Formula  Functional  Remark  Height of the Pt atom above the sheet's outer atomic plane (charge 0) [Å]  Bader charge of the Pt atom (charge 0) [e]  Net spin moment (charge -1) [μB]  Distance from the Pt atom to its nearest neighbour, S (charge -1) [Å]  Height of the Pt atom above the sheet's outer atomic plane (charge -1) [Å]  Bader charge of the Pt atom (charge -1) [e]
substrate-free 1L 2H-MoS2 with one Pt adatom  hybrid DFT (HSE06)  such sites, shapes and spins missed their lab check  1.23  0.05  1  2.29  1.30  -0.11